Computed values

When ZnO (wurtzite), Be content 16.7% of cation sites (no applied stress, one SQS realization with cell contents Zn40Be8O48) is calculated with DFT-HSE06 (remark: not checked against measurements), the ε⊥^S (static, E ⊥ c) is 8.35 and the clamped static relative permittivity along the c axis is 9.34. We ran DFT-HSE06 on Ca-V co-doped wurtzite AlN with 4.17% Ca and 2.08% V on the cation sites (no applied stress, one SQS realization with cell contents Al45Ca2VN48) and found that its ε⊥^S (static, E ⊥ c) is 8.30 and its clamped static relative permittivity along the c axis is 9.94. We ran DFT-r2SCAN on GaN (wurtzite), Lu content 8.33% of cation sites ((0001) epitaxial film, +2% biaxial strain, alloy modeled by one Ga44Lu4N48 SQS) (remark: not checked against measurements) and found that its ε⊥^S (static, E ⊥ c) is 10.54 and its clamped static relative permittivity along the c axis is 11.70. When wurtzite GaN with In on 8.33% of the cation sites ((0001) film at 0% biaxial strain, one quasi-random Ga44In4N48 cell) is calculated with r2SCAN+rVV10 (remark: not checked against measurements), the ε⊥^S (static, E ⊥ c) is 9.82 and the clamped static relative permittivity along the c axis is 10.87. We ran DFT-r2SCAN on wurtzite GaN with Lu on 25% of the cation sites (stress-free, one quasi-random Ga36Lu12N48 cell) (remark: not checked against measurements) and found that its ε⊥^S (static, E ⊥ c) is 10.34 and its clamped static relative permittivity along the c axis is 12.40. We ran DFT (LDA) on Al0.83Sc0.17N (wurtzite), Y content 16.7% of cation sites (no applied stress, one SQS realization with cell contents Al32Sc8Y8N48) and found that its ε⊥^S (static, E ⊥ c) is 10.38 and its clamped static relative permittivity along the c axis is 13.63. We ran DFT (LDA) on Ga-Lu co-doped wurtzite AlN with 12.5% Ga and 12.5% Lu on the cation sites (no applied stress, one SQS realization with cell contents Al36Ga6Lu6N48) and found that its ε⊥^S (static, E ⊥ c) is 8.95 and its clamped static relative permittivity along the c axis is 10.66. We ran DFT (LDA) on GaN (wurtzite), Sc content 41.7% of cation sites (no applied stress, one SQS realization with cell contents Ga28Sc20N48) (remark: not checked against measurements) and found that its ε⊥^S (static, E ⊥ c) is 11.20 and its clamped static relative permittivity along the c axis is 14.25. When wurtzite Al0.75Sc0.25N with Zn on 2.08% of the cation sites and Hf on 2.08% of the cation sites (stress-free, one quasi-random Al34Sc12HfZnN48 cell) is calculated with DFT (LDA), the ε⊥^S (static, E ⊥ c) is 9.60 and the clamped static relative permittivity along the c axis is 12.87. When GaN (wurtzite), Lu content 33.3% of cation sites ((0001) epitaxial film, -2% biaxial strain, alloy modeled by one Ga32Lu16N48 SQS) is calculated with DFT (LDA) (remark: not checked against measurements), the ε⊥^S (static, E ⊥ c) is 10.44 and the clamped static relative permittivity along the c axis is 12.15. When wurtzite AlN doped with Zr (6.25% of cation sites), charge-compensated by cation vacancies (2.08% of cation sites) (no applied stress, one SQS realization with cell contents Al44Zr3N48) is calculated with DFT-PBEsol, the ε⊥^S (static, E ⊥ c) is 8.88 and the clamped static relative permittivity along the c axis is 12.58. When Mg-Sn co-doped wurtzite AlN with 8.33% Mg and 8.33% Sn on the cation sites (no applied stress, one SQS realization with cell contents Al40Mg4Sn4N48) is calculated with DFT-r2SCAN, the ε⊥^S (static, E ⊥ c) is 8.23 and the clamped static relative permittivity along the c axis is 9.95. When GaN (wurtzite), La content 33.3% of cation sites ((0001) epitaxial film, +1% biaxial strain, alloy modeled by one Ga32La16N48 SQS) is calculated with DFT (LDA) (remark: not checked against measurements), the ε⊥^S (static, E ⊥ c) is 18.12 and the clamped static relative permittivity along the c axis is 21.03. When w-GaN with 16.7% Sc on the cation sublattice, ordered as complete columns parallel to c (no applied stress or strain, modeled with a Ga40Sc8N48 cell) is calculated with DFT-r2SCAN (remark: not checked against measurements), the ε⊥^S (static, E ⊥ c) is 10.22 and the clamped static relative permittivity along the c axis is 11.69. When wurtzite GaN with Ca on 4.17% of the cation sites and Nb on 2.08% of the cation sites (stress-free, one quasi-random Ga45Ca2NbN48 cell) is calculated with DFT (LDA) (remark: not checked against measurements), the ε⊥^S (static, E ⊥ c) is 10.25 and the clamped static relative permittivity along the c axis is 11.47. When AlN (wurtzite), La content 16.7% of cation sites ((0001) epitaxial film, +3% biaxial strain, alloy modeled by one Al40La8N48 SQS) is calculated with DFT-PBEsol (remark: not checked against measurements), the ε⊥^S (static, E ⊥ c) is 12.58 and the clamped static relative permittivity along the c axis is 14.74.